Calculated properties

Within r²SCAN+rVV10, the etch step (*N)2(*NH)Si(OH) + H2O(g) → (*N)(*NH)Si(OH)2 + *NH (H2O breaking the Si-N back bond (to *N), with a neighbouring group of the surface as the proton's relay) on amorphous Si3N4 with 4.3 NH2 and 4.3 NH per nm² (at the Si that starts bonded to O at 1.64, N at 1.71, N at 1.79 and N at 1.86 Å, whose 1.86 Å bond breaks, 1.16 nm² cell) (remark: its edge-sharing tetrahedra may be unusually reactive; one patch of a glass that a learned potential made; one site of one small amorphous model; the surface is metastable, as it has a lower form) is found to have a ΔE_ZPE for forming the product from the separated reactants of 0.13 eV. Within r²SCAN+rVV10, the etch step (*N)(*O)2Si(NH2) + HCl(g) → (*N)(*O)SiCl(NH2) + *OH (HCl breaking the Si-O back bond) on a-Si2N2O (1.7 NH2 nm⁻², 3.4 OH nm⁻², 3.4 NH nm⁻²) (at the silicon atom that originally has 1.63 and 1.64 Å Si-O bonds and 1.71 and 1.72 Å Si-N bonds, losing the 1.63 Å bond, 1.18 nm² per cell) (remark: its edge-sharing tetrahedra may be unusually reactive; one patch of a glass that a learned potential made; one site of one small amorphous model; the surface is metastable, as it has a lower form) is found to have a ΔE_ZPE for forming the product from the separated reactants of 0.15 eV. The etch step (*O)2(*SiF)SiF + F(g) → (*O)2SiF2 + *SiF• (F• breaking the Si-Si dimer bond; O inserted in two of its back bonds) on Si(100) 2×1 with both atoms of every dimer bearing one F (A = 1.18 nm² per surface cell) was studied in r²SCAN+rVV10, where its reaction ZPE change, ΔZPE_rxn (product minus separated reactants) equals 0.07 eV. The reaction Si-O + NH3 → Si-NH2 + H-O of one molecule with one Si-O bond in boron-doped amorphous silica (4 B per 15 Si, Si30B8O72 supercell) (single site chosen for low TS energy, bond length: 1.62 Å, attacked Si coordination: 4 O, leaving O coordination: 1 B + 1 Si, bond angle at that O: 126°) was studied in r²SCAN+rVV10 (remark: the glass is a bond-switching model; other bonds change too), where its ΔE_ZPE for the reaction (starting from the free gas and the empty glass) equals 0.12 eV. The reaction O-H* + Ti(NMe2)4 → O-Ti(NMe2)3* + HNMe2 (first ligand exchange) on hydroxylated m-ZrO2(001) slab carrying 7.5 bridging OH groups per square nanometre (lateral cell size 1.07 nm²) was studied in r²SCAN+rVV10, where its zero-point energy correction to the reaction energy (separated reactants to separated products) equals 0.03 eV. The etch step (*Ge)2(*GeI)GeI + F2(g) → (*Ge)2GeIF + *GeIF (F2 breaking the Ge-Ge dimer bond) on Ge(100)-2×1 with the dangling bond of every dimer atom saturated by one I (1.28 nm² slab model) was studied in r²SCAN+rVV10, where its ΔE_ZPE for forming the product from the separated reactants equals 0.03 eV. The reaction Nb-O + HCl → Nb-Cl + H-O of one molecule with one Nb-O bond in a-Nb2O5 (single typical site: bond length 1.9 Å, Nb under attack with 6 O neighbors, departing O with 3 Nb neighbors and angles to the bond of 106° and 131°) was studied in r²SCAN+rVV10 (remark: a learned potential made the glass; other bonds change too; the molecule falls apart with no barrier; the attacked bond doesn't fully break; includes a lasting rearrangement of the glass), where its ΔE_ZPE for the reaction (starting from the free gas and the empty glass) equals 0.17 eV. The reaction B-N + H2S → B-SH + H-N of one molecule with one B-N bond in sp²-bonded a-BN (one scissile bond of 1.41 Å selected for a low-lying transition state, with 3 N around the target B and 3 B around the leaving N, whose other bonds are at 112° and 123° to it) was studied in r²SCAN+rVV10 (remark: the glass is a bond-switching model; other bonds change too; the attacked bond doesn't fully break), where its ΔE_ZPE for the reaction (starting from the free gas and the empty glass) equals 0.20 eV. The reaction Y-O + NH3 → Y-NH2 + H-O of one molecule with one Y-O bond in a-Y2O3 (at one representative 2.21 Å Y–O bond, attacked Y coordinated by 6 O, leaving O by 4 Y at 94°, 106° and 132° to that bond) was studied in r²SCAN+rVV10 (remark: a learned potential made the glass; other bonds change too; the attacked bond doesn't fully break; includes a lasting rearrangement of the glass), where its ΔE_ZPE for the reaction (starting from the free gas and the empty glass) equals 0.12 eV. The reaction Ta-N + HCl → Ta-Cl + H-N of one molecule with one Ta-N bond in amorphous Ta3N5 (at one 1.97 Å bond picked for a low transition state, with the attacked Ta bonded to 5 N, and the leaving N to 3 Ta at angles of 100° and 135° to the bond) was studied in r²SCAN+rVV10 (remark: a learned potential made the glass; other bonds change too; the molecule falls apart with no barrier; the attacked bond doesn't fully break), where its ΔE_ZPE for the reaction (starting from the free gas and the empty glass) equals 0.18 eV. The etch step *PH2 + *PH → *P + PH3(g) (PH3 forming from PH2 and a neighbouring PH; once the site has reacted with 3 HBr) on unpassivated InP(110) surface (A = 1.47 nm² per surface cell) was studied in r²SCAN+rVV10 (remark: other bonds change too; the initial surface may have a lower form; the reference surface relaxed to a lower form), where its zero-point correction to the reaction energy to the separated products equals -0.05 eV. The etch step (*NH)3SiF + HF(g) + NH3(g) → (*NH)2SiF2 + *NH2 + NH3(g) (HF breaking the Si-N back bond, with NH3 as the proton's relay; NH in place of three of the site's O neighbours) on α-cristobalite SiO2(101) with 4.9 single Si-OH groups per nm² (A = 1.63 nm² per surface cell) was studied in r²SCAN+rVV10, where its zero-point energy correction to the reaction energy, from separated reactants to separated products equals 0.13 eV.